Calculated properties

compound; space group; method; B_0 [GPa]
Rh2 Sr1 Zn9; I41/amd; r²SCAN; 94
Ir1 Ru48 W15; Fmm2; r²SCAN; 335
As1 Pd4 Si1; Pnma; r²SCAN; 162
Tm2GaGe; P21/m; r²SCAN; 86